| Formula | Symmetry | Method | Shear modulus [GPa] | Modulus of elasticity [GPa] |
|---|---|---|---|---|
| ScCoGe | P4/nmm | r²SCAN | 68 | 166 |
| TlCoRhO4 | P21/m | r²SCAN | 30 | 80 |
| SnGeO3 | R-3 | GGA-PBEsol | 26 | 64 |
| Mg3Te2I2 | P-3m1 | r²SCAN | 11 | 27 |
| Rb8HBr4F3 | R-3m | r2SCAN+rVV10 | 10 | 24 |
| Pd6LaLiB | F-43m | r²SCAN | 44 | 119 |
| AlScGe3O9 | P-1 | r²SCAN | 106 | 274 |
| W3C2 | P63/mmc | r²SCAN | 157 | 412 |
| YCoGa | Pnma | r²SCAN | 48 | 121 |
| Sr3CuO6 | P21/c | r2SCAN+U+rVV10 | 37 | 98 |
| lanthanum orthoniobate | P21/c | r2SCAN+rVV10 | 62 | 161 |
| Zr2TlSe4 | Cmcm | r2SCAN+rVV10 | 28 | 74 |
| NiMgY2O6 | R-3 | r2SCAN+U | 74 | 193 |
| La2Po2O | Ibam | r²SCAN | 21 | 55 |
| ZrW2O8 | P21/m | r2SCAN+rVV10 | 55 | 136 |
| indium(III) tungstate | Ia-3d | r²SCAN | 23 | 58 |